Simulation summary

formula & symmetry & system & method & density of states within about 0.4 eV of the Fermi level [states/eV per atom] & spin polarisation near the Fermi level [%] & net spin moment of the cell [μB] & largest spin moment on one atom [μB] \\
\hline
CoPtAl2 & P4/mmm & Pd substituting for Pt, 1 in 8 & PBE & 0.383 & 7.98 & 6.16 & 0.813 \\